We ran rev-vdW-DF2 on the reaction CFO* → CO* + F* on Ir(100) (remark: this method missed its lab check) and found that its reaction barrier measured from the adsorbed reactant is 0.42 eV.